Computed values

Task: estimate the r2SCAN-D4/SMD//B3LYP-D4 result for the reaction of H3O⁺(aq) with the SiGe model cluster Si(GeH3)3-OH that hydrolyzes the Si–O bond (3 further explicit waters, etchant at 1 mol/L, associative path) (remark: this method missed its lab check; probably too high, as the hydronium must stay beside the bond).
Answer: Gibbs free energy of association of the separated reactants into the reactant complex at 25 °C 28.1 kJ mol⁻¹, ΔGIM relative to the sum of the isolated reactants (adduct intermediate, T = 25 °C) 71.3 kJ mol⁻¹ and Gibbs free energy of the product complex relative to the separated reactants at 25 °C 23.6 kJ mol⁻¹

Task: estimate the LC-ωPBE-D3(BJ)/SMD//B3LYP-D4 result for the rupture of the Ge–N bond of GeF3-NHGe(OH)3 (a molecular model of the oxidised surface of germanium nitride) by the HF2⁻ anion in water (3 further explicit waters, etchant at 1 mol/L, associative path) (remark: this method missed its lab check).
Answer: Gibbs free energy of association of the separated reactants into the reactant complex at 25 °C 19.5 kJ mol⁻¹, ΔG_TS1 relative to the sum of the isolated reactants (Ge–O bond making, T = 25 °C) 21.4 kJ mol⁻¹, free-energy difference at 25 °C (first intermediate, an adduct, minus separated reactants) -19.0 kJ mol⁻¹, G_rel of intermediate 2 (adduct, 25 °C, reference: reactants at infinite separation) -16.3 kJ mol⁻¹, Gibbs free energy change at 25 °C from the separated reactants to the third transition state (2 H transfers) -17.2 kJ mol⁻¹ and Gibbs free energy of the third intermediate (adduct) relative to the separated reactants at 25 °C -27.6 kJ mol⁻¹